DFT results

1. ordered GaTe₀.₃₇₅Se₀.₃₇₅S₀.₂₅ (#6): r2SCAN+D3(BJ) electron effective mass 0.19 m₀
2. SnHfO₄ (#65), uniaxial strain ∥ [010]: +2%: rSCAN electron effective mass 0.36 m₀
3. rock-salt BaO (Fm-3m), at 4 GPa: revTPSS electron effective mass 0.45 m₀ [observed: BaO (phase not stated) at ambient pressure: electron mass = 0.59 m_e (600 K, Hall mobility)]
4. YLaMgO₄ (#107), cell parameters taken from MgLaScO₄: DFT-LDA electron effective mass 0.51 m₀
5. AgRb₂SbO₄ (#11), cell parameters taken from Rb₂AgAsO₄: DFT (PBEsol) electron effective mass 0.36 m₀
6. CsAu3PCl (P3m1): r2SCAN+D3(BJ) (remark: doubtful: it relaxed to a cell whose proportions differ from the given one's by over 8%) electron effective mass 0.20 m₀
7. Ge₃TiO₈ (#71), cell parameters taken from Ge₃SiO₈: GLLB-SC (remark: doubtful) electron effective mass 1.54 m₀
8. InLiS₂ (#156): DFT-LDA electron effective mass 0.16 m₀
9. La₂O₂Se (#164), uniaxial strain ∥ [0001]: +1%: DFT-LDA (remark: doubtful) electron effective mass 0.82 m₀
10. WMo3Se8 (Pmm2), +1.5% biaxial strain in the (010) plane, other dimensions held: r2SCAN+rVV10 electron effective mass 0.70 m₀
11. AlN, under +3.6% shear between [0001] and [11-20]: r2SCAN meta-GGA electron effective mass 0.31 m₀
12. ordered Sr₀.₅Ca₀.₅S (#166): SCAN electron effective mass 0.42 m₀